Relaxed structures from a DFT study of Mo substituting for Si at the (101) twin boundary in MnP-type NiSi

They can include metastable forms and reference structures, such as a clean host or a free molecule. Learned potentials proposed many of the starting structures, and made any amorphous part.

A periodic cell (MoNi112Si111), relaxed in r2SCAN with the first 40 atoms held:
224
Lattice="6.6893 7.5588 0 -6.6893 7.5588 0 0 0 26.6576" pbc="T T T"
Si -4.18 5.128 0.208
Si 2.509 5.129 0.208
Si -0.836 4.463 0.3
Ni -2.244 6.385 0.345
Ni 0.572 6.385 0.345
Ni 4.445 6.385 0.345
Si -0.836 12.023 0.3
Ni 0.572 13.943 0.345
Ni -2.636 4.137 1.7
Ni 0.964 4.137 1.699
Ni -2.636 11.696 1.7
Ni 0.964 11.696 1.699
Si 0.841 1.821 1.822
Ni -4.182 7.773 1.778
Ni 2.507 7.773 1.778
Si -2.514 9.378 1.822
Si 0.841 9.38 1.822
Si 4.175 9.378 1.822
Ni -0.835 7.816 1.908
Ni 5.854 7.816 1.908
Ni -0.835 4.036 24.75
Ni -0.835 11.595 24.75
Si -2.514 5.599 24.836
Si 0.841 5.6 24.835
Si 4.175 5.599 24.836
Si 0.841 13.159 24.835
Ni 2.507 3.994 24.88
Ni 2.507 11.553 24.88
Ni -5.725 7.917 24.958
Ni -2.636 7.916 24.958
Ni 0.964 7.916 24.958
Ni 4.053 7.916 24.958
Ni -2.244 2.605 26.313
Ni 0.572 2.605 26.313
Ni -2.244 10.165 26.313
Ni 0.572 10.164 26.313
Si -0.836 8.243 26.357
Si 5.853 8.243 26.357
Si -4.18 8.908 26.449
Si 2.509 8.908 26.449
Si -2.507 6.304 2.582
Si 0.834 6.302 2.584
Si 4.183 6.302 2.586
Si 0.828 13.861 2.585
Si -0.836 4.368 3.188
Si -0.836 11.926 3.197
Si 2.507 4.403 3.317
Si 2.507 11.963 3.311
Si -4.184 8.863 3.825
Si 2.508 8.86 3.828
Si -0.838 1.301 3.885
Si -0.835 8.863 3.881
Ni -2.505 2.866 4.021
Ni 0.828 2.865 4.026
Ni -2.506 10.426 4.023
Ni 0.832 10.424 4.026
Ni -4.183 6.609 4.128
Ni -0.837 6.573 4.134
Ni 2.508 6.609 4.137
Ni -0.839 14.132 4.143
Ni -2.514 8.216 5.444
Ni -0.836 4.362 5.494
Ni 2.506 4.373 5.547
Ni -5.847 8.215 5.459
Ni 0.841 8.214 5.459
Ni 4.175 8.209 5.454
Ni -0.833 11.931 5.506
Ni 2.509 11.92 5.537
Si -2.507 5.946 5.672
Si 0.828 5.952 5.685
Si 4.183 5.954 5.704
Si 0.842 13.511 5.685
Si -2.506 2.848 6.288
Si 0.83 2.86 6.298
Si -2.507 10.424 6.286
Si 0.834 10.419 6.298
Si -4.177 8.505 7.019
Si -0.841 8.499 7.015
Si 2.512 8.482 7.033
Si 5.849 8.476 7.029
Si -4.181 5.388 7.643
Si -0.841 5.381 7.629
Si -0.836 12.963 7.645
Si 2.504 5.413 7.657
Ni -5.839 6.986 7.806
Ni -2.511 6.984 7.764
Ni 0.815 6.986 7.806
Ni 4.18 6.974 7.839
Ni -0.846 3.122 7.864
Ni 2.516 3.147 7.862
Ni -0.848 10.702 7.858
Ni 2.516 10.683 7.868
Ni -2.507 4.719 9.186
Ni 0.837 4.775 9.186
Ni 4.181 4.778 9.211
Ni 0.832 12.334 9.186
Ni -4.138 8.508 9.285
Ni -0.881 8.508 9.284
Ni 2.503 8.474 9.295
Ni 5.859 8.474 9.296
Si 0.843 2.478 9.425
Si 0.827 10.037 9.424
Si 4.181 10.023 9.482
Si -2.509 10.107 9.52
Si -2.509 6.927 9.991
Si -5.764 6.991 10.08
Si 0.743 6.993 10.079
Si 4.18 6.962 10.146
Si -4.17 5.042 10.739
Si -0.847 5.044 10.74
Si 2.493 5.07 10.781
Si -0.823 12.629 10.78
Ni 0.803 3.521 11.402
Ni 0.864 11.08 11.402
Si -0.819 1.946 11.498
Ni -2.509 3.528 11.531
Si 2.487 9.507 11.498
Si -4.174 9.557 11.508
Si -0.847 9.557 11.506
Ni -4.017 7.226 11.628
Ni -1.002 7.226 11.629
Ni 2.433 7.235 11.566
Ni 5.926 7.233 11.569
Ni -2.51 11.222 11.567
Ni -0.621 4.915 12.984
Ni 2.065 4.942 13.001
Mo 4.178 6.233 13.031
Ni -0.394 12.504 13.001
Ni 2.291 12.474 12.983
Si -2.51 6.239 13.139
Si -5.776 6.861 13.071
Si 0.759 6.86 13.071
Si 4.18 9.958 13.504
Si -2.509 10.084 13.531
Si 0.796 3.033 13.615
Si 0.876 10.593 13.614
Ni -0.618 1.092 13.679
Ni 2.29 8.651 13.679
Ni -4.397 8.755 13.678
Ni -0.619 8.756 13.678
Ni -0.995 3.381 15.025
Ni 2.606 3.444 15.034
Ni 2.666 10.94 15.026
Ni -0.934 11.004 15.032
Si 2.478 5.773 15.126
Ni -2.508 7.34 15.138
Si -0.81 13.332 15.126
Si -4.152 5.708 15.153
Si -0.868 5.706 15.154
Ni 4.179 7.332 15.151
Ni -5.784 7.319 15.257
Ni 0.764 7.319 15.257
Si -0.823 1.233 15.927
Si -4.162 8.849 15.926
Si 2.494 8.792 15.927
Si -0.855 8.851 15.925
Si 0.816 3.194 16.524
Si 0.855 10.753 16.524
Si -2.508 10.743 16.636
Si -2.507 3.137 16.661
Si 4.181 6.245 17.204
Si -2.508 6.261 17.185
Si 0.821 6.261 17.217
Si 0.851 13.82 17.216
Ni 2.489 4.708 17.345
Ni -0.817 12.267 17.344
Ni -0.835 4.685 17.364
Ni 2.509 12.245 17.363
Ni 0.846 0.988 17.472
Ni -2.507 8.525 17.474
Ni 0.824 8.548 17.472
Ni 4.182 8.491 17.468
Ni 0.83 3.198 18.833
Ni -4.177 6.914 18.793
Ni -0.842 6.911 18.798
Ni 2.502 6.907 18.792
Ni 5.858 6.904 18.796
Ni 0.836 10.757 18.833
Ni -2.509 3.195 18.879
Ni -2.509 10.762 18.873
Si -0.835 1.604 19.023
Si -4.183 9.181 19.017
Si -0.837 9.173 19.031
Si 2.504 9.171 19.01
Si -0.836 4.703 19.635
Si 2.503 4.705 19.622
Si -0.831 12.259 19.626
Si 2.508 12.268 19.629
Si -5.854 6.635 20.364
Si -2.507 6.631 20.366
Si 0.83 6.635 20.364
Si 4.183 6.632 20.36
Si 0.835 2.172 20.968
Si -2.507 9.726 20.98
Si 0.836 9.73 20.968
Si 4.182 9.72 20.978
Ni -4.18 8.142 21.118
Ni 2.507 8.14 21.117
Ni -2.514 4.429 21.206
Ni 0.841 4.432 21.2
Ni -0.836 8.143 21.159
Ni 5.856 8.142 21.159
Ni -2.514 11.99 21.2
Ni 0.844 11.991 21.199
Ni -0.838 2.792 22.519
Ni -4.183 10.387 22.525
Ni -0.836 10.352 22.52
Ni 2.508 10.387 22.525
Ni -5.858 6.642 22.633
Ni -2.505 6.642 22.633
Ni 0.829 6.642 22.633
Ni 4.185 6.641 22.63
Si -4.182 5.08 22.832
Si -0.837 5.079 22.775
Si 2.508 5.08 22.829
Si -0.837 12.638 22.773
Si -4.182 8.181 23.345
Si 2.508 8.18 23.343
Si -0.836 8.146 23.466
Si 5.853 8.145 23.465
Si 0.832 2.522 24.073
Si -2.506 10.082 24.074
Si 0.832 10.08 24.073
Si 4.183 10.082 24.075

A periodic cell (MoNi112Si111), relaxed in r2SCAN with the first 40 atoms held:
224
Lattice="6.6893 7.5588 0 -6.6893 7.5588 0 0 0 26.6576" pbc="T T T"
Si -4.18 5.128 0.208
Si 2.509 5.129 0.208
Si -0.836 4.463 0.3
Ni -2.244 6.385 0.345
Ni 0.572 6.385 0.345
Ni 4.445 6.385 0.345
Si -0.836 12.023 0.3
Ni 0.572 13.943 0.345
Ni -2.636 4.137 1.7
Ni 0.964 4.137 1.699
Ni -2.636 11.696 1.7
Ni 0.964 11.696 1.699
Si 0.841 1.821 1.822
Ni -4.182 7.773 1.778
Ni 2.507 7.773 1.778
Si -2.514 9.378 1.822
Si 0.841 9.38 1.822
Si 4.175 9.378 1.822
Ni -0.835 7.816 1.908
Ni 5.854 7.816 1.908
Ni -0.835 4.036 24.75
Ni -0.835 11.595 24.75
Si -2.514 5.599 24.836
Si 0.841 5.6 24.835
Si 4.175 5.599 24.836
Si 0.841 13.159 24.835
Ni 2.507 3.994 24.88
Ni 2.507 11.553 24.88
Ni -5.725 7.917 24.958
Ni -2.636 7.916 24.958
Ni 0.964 7.916 24.958
Ni 4.053 7.916 24.958
Ni -2.244 2.605 26.313
Ni 0.572 2.605 26.313
Ni -2.244 10.165 26.313
Ni 0.572 10.164 26.313
Si -0.836 8.243 26.357
Si 5.853 8.243 26.357
Si -4.18 8.908 26.449
Si 2.509 8.908 26.449
Si -2.504 6.303 2.584
Si 0.831 6.301 2.586
Si 4.18 6.303 2.584
Si 0.832 13.862 2.582
Si -0.838 4.368 3.197
Si -0.838 11.928 3.189
Si 2.508 4.403 3.317
Si 2.509 11.963 3.311
Si -4.18 8.863 3.825
Si 2.506 8.86 3.828
Si -0.84 1.304 3.882
Si -0.836 8.86 3.885
Ni -2.508 2.865 4.026
Ni 0.83 2.868 4.023
Ni -2.503 10.424 4.025
Ni 0.83 10.426 4.021
Ni -4.182 6.61 4.128
Ni -0.837 6.573 4.143
Ni 2.506 6.609 4.137
Ni -0.838 14.132 4.134
Ni -5.847 8.217 5.445
Ni -0.838 4.373 5.507
Ni 2.511 4.373 5.546
Ni -2.515 8.215 5.459
Ni 0.841 8.21 5.454
Ni 4.176 8.215 5.459
Ni -0.835 11.922 5.494
Ni 2.508 11.921 5.537
Si -2.514 5.952 5.685
Si 0.835 5.955 5.704
Si 4.189 5.953 5.684
Si 0.835 13.506 5.673
Si -2.509 2.861 6.298
Si 0.833 2.866 6.286
Si -2.505 10.42 6.298
Si 0.832 10.408 6.288
Si -0.832 0.941 7.014
Si -4.185 8.505 7.02
Si -0.834 8.477 7.029
Si 2.505 8.483 7.033
Si -4.185 5.39 7.643
Si -0.841 5.406 7.644
Si -0.837 12.94 7.63
Si 2.509 5.413 7.657
Ni -5.858 6.985 7.765
Ni -2.527 6.987 7.806
Ni 0.833 6.975 7.838
Ni 4.196 6.987 7.805
Ni -0.828 3.144 7.858
Ni 2.497 3.147 7.862
Ni -0.83 10.682 7.864
Ni 2.498 10.685 7.868
Ni -2.504 4.776 9.186
Ni 0.834 4.778 9.21
Ni 4.179 4.777 9.186
Ni 0.835 12.28 9.186
Ni -0.794 0.95 9.285
Ni -4.225 8.509 9.285
Ni -0.842 8.475 9.295
Ni 2.514 8.476 9.296
Si -2.517 10.038 9.424
Si 4.189 10.038 9.425
Si 0.835 2.549 9.52
Si 0.835 10.024 9.482
Si -5.856 6.929 9.992
Si -2.599 6.993 10.079
Si 0.834 6.963 10.145
Si 4.271 6.993 10.079
Si -4.192 5.044 10.739
Si -0.826 12.604 10.74
Si -0.85 5.072 10.781
Si 2.521 5.071 10.78
Ni -2.54 3.523 11.402
Ni -2.48 11.081 11.402
Si -0.829 1.999 11.507
Si -0.857 9.507 11.497
Si 2.526 9.508 11.498
Si -4.191 9.558 11.507
Ni 0.834 11.089 11.529
Ni 0.834 3.663 11.567
Ni -4.345 7.227 11.627
Ni -0.911 7.236 11.567
Ni 2.581 7.236 11.567
Ni 6.015 7.227 11.629
Ni -3.966 4.917 12.983
Ni -1.278 4.945 13.002
Ni 2.948 4.945 13.002
Mo 0.835 6.235 13.033
Ni -1.053 12.476 12.984
Si -2.586 6.861 13.071
Si 4.256 6.861 13.072
Si 0.835 13.802 13.139
Si 0.836 2.526 13.532
Si 0.836 9.962 13.503
Si -2.549 3.036 13.615
Si -2.47 10.594 13.614
Ni -1.053 1.197 13.678
Ni -1.054 8.653 13.679
Ni 2.726 8.653 13.679
Ni -3.965 8.755 13.678
Ni -0.739 3.446 15.033
Ni 2.411 3.446 15.034
Ni -0.679 10.941 15.025
Ni 2.35 10.941 15.026
Si -0.867 5.773 15.128
Si 2.536 5.774 15.128
Ni -5.854 7.341 15.139
Si -4.213 5.709 15.154
Ni 0.834 7.333 15.152
Si -0.807 13.268 15.154
Ni -2.58 7.32 15.257
Ni 4.25 7.321 15.257
Si -0.818 1.293 15.925
Si -0.849 8.794 15.926
Si 2.521 8.793 15.927
Si -4.199 8.851 15.927
Si -2.528 3.195 16.524
Si -2.488 10.754 16.525
Si 0.835 3.185 16.635
Si 0.835 10.697 16.661
Si 0.835 6.247 17.204
Si -2.523 6.262 17.217
Si 4.196 6.262 17.217
Si 0.836 13.822 17.185
Ni -0.856 4.708 17.345
Ni 2.528 4.709 17.345
Ni -0.836 12.246 17.364
Ni 2.509 12.246 17.364
Ni 0.835 0.968 17.474
Ni -2.517 8.548 17.472
Ni 0.834 8.491 17.469
Ni 4.193 8.549 17.472
Ni -2.512 3.199 18.834
Ni -4.186 6.915 18.793
Ni -0.843 6.905 18.797
Ni 2.513 6.908 18.792
Ni 5.857 6.912 18.798
Ni -2.506 10.758 18.834
Ni 0.833 3.204 18.874
Ni 0.834 10.754 18.879
Si -0.838 1.615 19.03
Si -4.182 9.182 19.017
Si -0.84 9.164 19.024
Si 2.509 9.171 19.01
Si -0.842 4.701 19.627
Si 2.514 4.706 19.622
Si -0.837 12.263 19.634
Si 2.509 12.269 19.63
Si -5.856 6.632 20.366
Si -2.509 6.636 20.365
Si 0.833 6.632 20.36
Si 4.185 6.636 20.365
Si 0.836 2.168 20.98
Si -2.506 9.731 20.969
Si 0.836 9.721 20.978
Si 4.182 9.731 20.969
Ni -4.181 8.143 21.118
Ni 2.511 8.141 21.117
Ni -2.516 4.432 21.2
Ni 0.842 4.432 21.2
Ni -0.837 8.142 21.16
Ni 5.854 8.144 21.159
Ni -2.512 11.992 21.199
Ni 0.842 11.989 21.206
Ni -0.839 2.793 22.52
Ni -4.18 10.388 22.525
Ni -0.837 10.351 22.52
Ni 2.507 10.387 22.525
Ni -5.859 6.643 22.633
Ni -2.506 6.642 22.633
Ni 0.831 6.642 22.63
Ni 4.186 6.642 22.633
Si -4.182 5.08 22.832
Si -0.837 5.079 22.773
Si 2.508 5.08 22.828
Si -0.837 12.639 22.776
Si -4.181 8.182 23.345
Si 2.509 8.181 23.343
Si -0.837 8.145 23.465
Si 5.852 8.146 23.466
Si 0.832 2.523 24.073
Si -2.506 10.081 24.074
Si 0.832 10.081 24.074
Si 4.183 10.081 24.074

A periodic cell (MoNi112Si111), relaxed in r2SCAN with the first 40 atoms held:
224
Lattice="6.6893 7.5588 0 -6.6893 7.5588 0 0 0 26.6576" pbc="T T T"
Si -4.18 5.128 0.208
Si 2.509 5.129 0.208
Si -0.836 4.463 0.3
Ni -2.244 6.385 0.345
Ni 0.572 6.385 0.345
Ni 4.445 6.385 0.345
Si -0.836 12.023 0.3
Ni 0.572 13.943 0.345
Ni -2.636 4.137 1.7
Ni 0.964 4.137 1.699
Ni -2.636 11.696 1.7
Ni 0.964 11.696 1.699
Si 0.841 1.821 1.822
Ni -4.182 7.773 1.778
Ni 2.507 7.773 1.778
Si -2.514 9.378 1.822
Si 0.841 9.38 1.822
Si 4.175 9.378 1.822
Ni -0.835 7.816 1.908
Ni 5.854 7.816 1.908
Ni -0.835 4.036 24.75
Ni -0.835 11.595 24.75
Si -2.514 5.599 24.836
Si 0.841 5.6 24.835
Si 4.175 5.599 24.836
Si 0.841 13.159 24.835
Ni 2.507 3.994 24.88
Ni 2.507 11.553 24.88
Ni -5.725 7.917 24.958
Ni -2.636 7.916 24.958
Ni 0.964 7.916 24.958
Ni 4.053 7.916 24.958
Ni -2.244 2.605 26.313
Ni 0.572 2.605 26.313
Ni -2.244 10.165 26.313
Ni 0.572 10.164 26.313
Si -0.836 8.243 26.357
Si 5.853 8.243 26.357
Si -4.18 8.908 26.449
Si 2.509 8.908 26.449
Si -2.508 6.303 2.585
Si 0.834 6.302 2.585
Si 4.184 6.304 2.584
Si 0.831 13.861 2.584
Si -0.835 4.368 3.191
Si -0.837 11.927 3.193
Si 2.508 4.404 3.317
Si 2.507 11.962 3.316
Si -4.184 8.861 3.826
Si 2.509 8.863 3.826
Si -0.834 1.304 3.883
Si -0.837 8.862 3.884
Ni -2.504 2.867 4.026
Ni 0.833 2.868 4.028
Ni -2.508 10.423 4.027
Ni 0.831 10.425 4.025
Ni -4.186 6.61 4.134
Ni -0.835 6.575 4.135
Ni 2.509 6.61 4.134
Ni -0.836 14.135 4.137
Ni -0.831 4.37 5.497
Ni 2.513 4.37 5.549
Ni -5.847 8.219 5.46
Ni -2.517 8.216 5.452
Ni 0.846 8.22 5.455
Ni 4.178 8.216 5.452
Ni -0.833 11.929 5.494
Ni 2.502 11.931 5.546
Si 4.19 5.949 5.685
Si -2.508 5.951 5.674
Si 0.84 5.961 5.691
Si 0.827 13.517 5.699
Si -2.508 2.862 6.288
Si 0.84 2.867 6.301
Si -2.5 10.416 6.296
Si 0.825 10.424 6.3
Si -0.833 0.941 7.023
Si -4.189 8.496 7.032
Si -0.831 8.499 7.018
Si 2.51 8.495 7.026
Si -0.835 5.411 7.605
Si -0.843 12.944 7.646
Si -4.174 5.414 7.651
Si 2.498 5.41 7.657
Ni -5.869 6.988 7.816
Ni -2.503 7.002 7.777
Ni 0.834 6.996 7.825
Ni 4.188 6.993 7.774
Ni -0.845 3.143 7.858
Ni 2.521 3.138 7.878
Ni -0.847 10.691 7.87
Ni 2.515 10.701 7.865
Ni 4.159 4.733 9.192
Ni -2.464 4.754 9.182
Ni 0.783 4.794 9.19
Ni 0.853 12.346 9.179
Ni -4.234 8.483 9.297
Ni -0.825 8.499 9.294
Ni 2.548 8.474 9.289
Ni 5.863 8.48 9.303
Si 0.817 2.509 9.434
Si 0.874 10.035 9.431
Si -2.538 10.032 9.533
Si 4.198 10.057 9.485
Si 4.196 6.915 10.007
Si -2.498 6.997 10.004
Si -5.869 6.962 10.138
Si 0.809 7.052 10.149
Si -4.11 5.13 10.71
Si 2.434 5.109 10.713
Si -0.845 12.541 10.74
Si -0.847 5.045 10.78
Ni 0.847 3.53 11.424
Ni 1.056 11.186 11.379
Si -0.848 1.967 11.512
Ni -2.546 3.562 11.544
Si -4.212 9.493 11.512
Si 2.537 9.482 11.495
Mo -0.826 9.789 11.532
Ni -4.043 7.217 11.637
Ni 2.644 7.205 11.626
Ni 5.723 7.18 11.635
Ni -2.725 11.216 11.593
Ni -0.999 7.215 11.659
Ni -0.573 4.946 13.002
Ni -4.391 4.991 13.002
Ni 2.19 4.989 12.996
Si -5.861 6.85 13.04
Si 0.815 6.909 13.011
Ni -0.575 12.456 12.96
Si 4.173 6.171 13.12
Si -2.486 6.227 13.15
Si -2.548 9.954 13.549
Si 4.189 9.999 13.542
Si 0.827 3.1 13.637
Si 0.852 10.638 13.575
Ni -0.575 1.172 13.675
Ni -4.487 8.727 13.689
Ni -0.614 8.719 13.699
Ni 2.255 8.727 13.667
Ni -0.965 3.418 15.04
Ni 2.635 3.418 15.028
Ni -0.946 10.967 15.028
Ni 2.618 10.978 15.022
Ni 4.194 7.329 15.102
Ni -2.494 7.355 15.132
Si -0.835 13.275 15.134
Si -0.841 5.732 15.169
Si 2.51 5.741 15.16
Si -4.173 5.754 15.159
Ni -5.873 7.298 15.245
Ni 0.826 7.304 15.234
Si -0.839 1.258 15.917
Si -4.191 8.806 15.922
Si -0.826 8.819 15.948
Si 2.509 8.804 15.906
Si 0.836 3.189 16.529
Si 0.839 10.739 16.53
Si -2.52 3.154 16.642
Si -2.501 10.713 16.64
Si -2.509 6.257 17.17
Si 0.839 6.254 17.212
Si 4.189 6.251 17.156
Si 0.829 13.816 17.219
Ni -0.834 4.69 17.361
Ni 2.509 4.69 17.352
Ni -0.827 12.246 17.361
Ni 2.499 12.253 17.356
Ni 0.828 0.983 17.473
Ni -2.512 8.512 17.474
Ni 0.849 8.537 17.48
Ni 4.178 8.504 17.46
Ni 0.832 3.194 18.834
Ni -4.179 6.907 18.788
Ni -0.839 6.902 18.794
Ni 2.517 6.903 18.787
Ni 5.842 6.904 18.793
Ni 0.837 10.751 18.837
Ni -2.512 3.197 18.872
Ni -2.509 10.752 18.873
Si -0.841 1.606 19.024
Si -4.188 9.173 19.014
Si -0.833 9.163 19.025
Si 2.511 9.169 19.016
Si -0.834 4.698 19.633
Si 2.507 4.703 19.624
Si -0.835 12.257 19.631
Si 2.505 12.266 19.627
Si -5.86 6.634 20.359
Si -2.507 6.629 20.362
Si 0.837 6.632 20.359
Si 4.182 6.624 20.365
Si 0.835 2.169 20.966
Si -2.507 9.718 20.979
Si 0.838 9.727 20.968
Si 4.182 9.722 20.979
Ni -4.183 8.138 21.116
Ni 2.51 8.138 21.118
Ni -2.515 4.428 21.203
Ni 0.843 4.43 21.2
Ni -0.833 8.139 21.156
Ni 5.854 8.141 21.158
Ni -2.514 11.983 21.204
Ni 0.841 11.988 21.199
Ni -0.836 2.792 22.519
Ni -0.836 10.349 22.519
Ni -4.183 10.385 22.526
Ni 2.507 10.386 22.526
Ni -5.86 6.642 22.63
Ni -2.505 6.641 22.631
Ni 0.832 6.641 22.63
Ni 4.185 6.641 22.632
Si -4.183 5.079 22.829
Si -0.837 5.079 22.773
Si 2.508 5.078 22.829
Si -0.837 12.636 22.773
Si -4.182 8.179 23.343
Si 2.508 8.18 23.344
Si -0.836 8.144 23.464
Si 5.853 8.146 23.465
Si 0.832 2.522 24.073
Si -2.506 10.081 24.073
Si 0.832 10.08 24.073
Si 4.183 10.082 24.074

A periodic cell (MoNi112Si111), relaxed in r2SCAN with the first 40 atoms held:
224
Lattice="6.6893 7.5588 0 -6.6893 7.5588 0 0 0 26.6576" pbc="T T T"
Si -4.18 5.128 0.208
Si 2.509 5.129 0.208
Si -0.836 4.463 0.3
Ni -2.244 6.385 0.345
Ni 0.572 6.385 0.345
Ni 4.445 6.385 0.345
Si -0.836 12.023 0.3
Ni 0.572 13.943 0.345
Ni -2.636 4.137 1.7
Ni 0.964 4.137 1.699
Ni -2.636 11.696 1.7
Ni 0.964 11.696 1.699
Si 0.841 1.821 1.822
Ni -4.182 7.773 1.778
Ni 2.507 7.773 1.778
Si -2.514 9.378 1.822
Si 0.841 9.38 1.822
Si 4.175 9.378 1.822
Ni -0.835 7.816 1.908
Ni 5.854 7.816 1.908
Ni -0.835 4.036 24.75
Ni -0.835 11.595 24.75
Si -2.514 5.599 24.836
Si 0.841 5.6 24.835
Si 4.175 5.599 24.836
Si 0.841 13.159 24.835
Ni 2.507 3.994 24.88
Ni 2.507 11.553 24.88
Ni -5.725 7.917 24.958
Ni -2.636 7.916 24.958
Ni 0.964 7.916 24.958
Ni 4.053 7.916 24.958
Ni -2.244 2.605 26.313
Ni 0.572 2.605 26.313
Ni -2.244 10.165 26.313
Ni 0.572 10.164 26.313
Si -0.836 8.243 26.357
Si 5.853 8.243 26.357
Si -4.18 8.908 26.449
Si 2.509 8.908 26.449
Si -2.505 6.303 2.585
Si 0.832 6.302 2.583
Si 4.183 6.303 2.584
Si 0.831 13.861 2.585
Si -0.835 4.368 3.194
Si -0.837 11.927 3.196
Si 2.508 4.403 3.314
Si 2.507 11.963 3.313
Si -4.181 8.863 3.828
Si 2.505 8.862 3.827
Si -0.838 1.304 3.882
Si -0.834 8.862 3.882
Ni -2.505 2.867 4.026
Ni 0.829 2.866 4.025
Ni -2.502 10.424 4.027
Ni 0.828 10.427 4.029
Ni -4.184 6.611 4.13
Ni -0.832 6.574 4.14
Ni 2.505 6.611 4.131
Ni -0.838 14.133 4.141
Ni -0.828 4.373 5.506
Ni 2.508 4.37 5.536
Ni -5.85 8.22 5.455
Ni -2.509 8.215 5.451
Ni 0.843 8.219 5.46
Ni 4.174 8.216 5.452
Ni -0.837 11.93 5.509
Ni 2.506 11.927 5.538
Si 4.176 5.949 5.685
Si -2.505 5.951 5.674
Si 0.844 5.958 5.699
Si 0.833 13.52 5.692
Si -2.503 2.861 6.289
Si 0.841 2.864 6.3
Si -2.512 10.415 6.296
Si 0.827 10.425 6.301
Si -4.185 8.505 7.022
Si -0.827 8.49 7.028
Si 2.507 8.506 7.028
Si 5.852 8.491 7.022
Si -4.184 5.42 7.62
Si -0.845 5.407 7.637
Si -0.828 12.96 7.645
Si 2.512 5.392 7.659
Ni -5.856 6.995 7.826
Ni -2.515 7.002 7.777
Ni 0.848 6.988 7.816
Ni 4.173 6.993 7.774
Ni -0.844 3.14 7.86
Ni 2.518 3.135 7.874
Ni -0.851 10.693 7.874
Ni 2.516 10.705 7.863
Ni -2.547 4.754 9.182
Ni 0.817 4.788 9.18
Ni -2.482 12.292 9.192
Ni 0.887 12.353 9.191
Ni -4.192 8.499 9.292
Ni -0.782 8.483 9.297
Ni 2.501 8.481 9.302
Ni 5.815 8.473 9.289
Si 0.798 2.477 9.43
Si 0.855 10.068 9.435
Si -2.48 10.032 9.534
Si 4.166 10.057 9.485
Si 4.167 6.916 10.008
Si -2.517 6.996 10.004
Si 0.852 6.963 10.138
Si -5.827 7.052 10.15
Si 2.517 4.981 10.739
Si -0.906 5.132 10.711
Si -0.761 12.667 10.714
Si -4.168 5.044 10.779
Ni 0.615 3.625 11.379
Ni 0.825 11.089 11.424
Si -0.866 1.921 11.495
Ni -2.47 3.561 11.545
Si -0.806 9.494 11.512
Si 2.52 9.526 11.513
Mo -4.192 9.788 11.531
Ni -0.973 7.218 11.639
Ni 2.639 7.179 11.634
Ni 5.718 7.205 11.627
Ni -2.294 11.217 11.595
Ni -4.018 7.215 11.657
Ni 2.246 4.896 12.959
Ni -0.625 4.992 13.002
Si -5.831 6.909 13.01
Si 0.845 6.85 13.04
Ni -0.517 12.547 12.996
Ni 2.244 12.506 13.001
Si 4.188 6.168 13.119
Si -2.532 6.227 13.15
Si 4.174 9.995 13.543
Si 0.82 3.079 13.576
Si -2.469 9.953 13.55
Si 0.847 10.659 13.637
Ni -0.58 1.167 13.667
Ni -4.404 8.72 13.699
Ni -0.53 8.728 13.688
Ni 2.248 8.73 13.675
Ni -0.947 3.42 15.02
Ni 2.618 3.408 15.029
Ni -0.961 10.977 15.027
Ni 2.639 10.976 15.041
Si 2.505 5.717 15.133
Ni 4.167 7.329 15.1
Ni -2.523 7.356 15.131
Si -4.177 5.732 15.168
Si -0.846 5.754 15.159
Ni -5.845 7.303 15.234
Ni 0.855 7.298 15.245
Si -0.84 13.3 15.16
Si -0.835 1.246 15.905
Si -4.19 8.818 15.948
Si -0.824 8.807 15.922
Si 2.513 8.817 15.917
Si 0.832 3.181 16.529
Si 0.837 10.748 16.529
Si -2.494 3.154 16.642
Si -2.513 10.713 16.639
Si -2.506 6.257 17.168
Si 0.844 6.257 17.219
Si 4.175 6.252 17.155
Si 0.834 13.813 17.212
Ni -0.825 4.694 17.356
Ni 2.501 4.688 17.361
Ni -0.835 12.248 17.352
Ni 2.508 12.25 17.361
Ni 0.822 0.979 17.48
Ni -2.502 8.512 17.473
Ni 0.843 8.542 17.473
Ni 4.188 8.504 17.46
Ni 0.83 3.192 18.837
Ni -4.179 6.906 18.79
Ni -0.839 6.903 18.792
Ni 2.519 6.907 18.789
Ni 5.843 6.899 18.791
Ni 0.836 10.752 18.834
Ni -2.505 3.197 18.872
Ni -2.508 10.752 18.872
Si -0.841 1.602 19.03
Si -4.185 9.171 19.011
Si -0.832 9.164 19.027
Si 2.512 9.173 19.01
Si -0.832 4.702 19.631
Si 2.507 4.704 19.627
Si -0.835 12.256 19.628
Si 2.506 12.263 19.628
Si -5.86 6.632 20.359
Si -2.505 6.629 20.362
Si 0.837 6.634 20.358
Si 4.184 6.625 20.365
Si 0.835 2.168 20.968
Si -2.506 9.719 20.979
Si 0.837 9.728 20.966
Si 4.183 9.722 20.979
Ni -4.182 8.137 21.115
Ni 2.51 8.14 21.116
Ni -2.513 4.428 21.203
Ni 0.843 4.429 21.199
Ni -0.833 8.139 21.158
Ni 5.854 8.139 21.16
Ni -2.513 11.983 21.204
Ni 0.842 11.989 21.199
Ni -0.836 2.792 22.52
Ni -0.835 10.35 22.52
Ni -4.183 10.385 22.525
Ni 2.506 10.386 22.525
Ni -5.86 6.641 22.631
Ni -2.504 6.641 22.631
Ni 0.832 6.642 22.63
Ni 4.184 6.641 22.632
Si -4.182 5.08 22.829
Si -0.836 5.078 22.773
Si 2.508 5.078 22.829
Si -0.837 12.636 22.773
Si -4.182 8.179 23.342
Si 2.508 8.18 23.343
Si -0.836 8.144 23.465
Si 5.853 8.145 23.466
Si 0.832 2.522 24.073
Si -2.506 10.081 24.073
Si 0.832 10.08 24.073
Si 4.183 10.082 24.074
